Within r²SCAN, an O atom (bonded to 3 In; 3.35 Å from the defect) at interstitial H (charge -1; as a hydroxyl; nearest metals Zn at 2.5 Å, In at 2.7 Å, In at 2.7 Å, Ga at 2.9 Å and Ga at 3.6 Å) in InGaZnO4 (amorphous, low density, 4.75 g/cm³) (remark: not checked against measurements; a learned potential made the glass; it may ionize in a larger cell; metals trap two of the electrons, and in HSE06 such forms are almost never as stable as charge +1; without the cell's charged background, about 0.2 eV higher per unit of positive charge; with the core hole its sign may differ) is found to have an initial-state chemical shift of the O 1s binding energy from its mean in the defect-free film of -0.62 eV and an initial-state O 1s core-level binding energy shift relative to the same atom in the defect-free structure of -0.17 eV.